DFT results

Q: What does rev-vdW-DF2 give for CH3 adsorbed on Mo(321) precovered with 1.8 acac per nm² (1.67 nm² cell, acac: acetylacetonate) (remark: the layer has a lower arrangement that the search missed)?
A: The shortest bond from adsorbate C to surface Mo is 2.29 Å and the longest C-H bond length within the adsorbate is 1.13 Å.